DFT-PBEsol gives the Ge2 Mg1 Tb2 (100) surface (space group No. 127) an E$_{surf}$ of 1.35 J/m^2.
RPA, on RPBE's structures gives the Cu3 In2 (11-20) surface (space group No. 164) (remark: relaxed again to a volume 8% larger than its try's) a RPA adsorption energy of CO of -0.59 eV.
r²SCAN+rVV10 predicts that the rhombohedral Bi$_2$Te$_3$ (0001) surface has an E$_{surf}$ of 0.15 J/m^2.
a learned potential, on slabs that it relaxed and DFT didn't gives Cu2 Ge3 Hf3 (space group No. 63) an area-weighted surface energy of the Wulff shape (MLIP-relaxed slabs, no DFT relaxation) of 1.87 J/m^2, a surface area share of the dominant form in the equilibrium morphology (slabs relaxed by ML potential, not DFT) of 23.7 %, an equilibrium morphology flatness from MLFF-optimised slabs without DFT re-optimisation of 1.09, an elongation of the equilibrium crystal shape from slabs relaxed with a machine-learned potential rather than DFT of 1 and a Wulff particle sphericity Ψ (surface slabs relaxed by a machine-learning force field, not DFT) of 0.95.
DFT-r2SCAN predicts that B1 Mg1 Na1 O3 (space group No. 15) has a minimum anti-site pair energy of 1.25 eV.
DFT-r2SCAN predicts that Na4 O4 Ti1 (space group No. 63) has an E$_f$ of -2.26 eV atom⁻¹.
DFT-r2SCAN predicts that a N interstitial defect ($\mathrm{N_{i}}$) in Au2 In4 La1 (space group No. 62) has a single-atom nitrogen binding energy in the host of -0.02 eV, a ΔV on adding one N atom of 17.0 Å^3 and a change in total cell magnetisation on addition of one nitrogen atom of 0.00 Bohr magnetons.
G0W0 from r²SCAN (with r²SCAN's spin-orbit coupling added) predicts that Cd1 Mg2 Te3 (space group No. 9) has a calculated min. direct gap (G0W0, incl. SOC) of 3.02 eV and a calculated energy difference between the lowest direct and fundamental quasiparticle gaps (G₀W₀ including spin–orbit coupling) of 0.00 eV.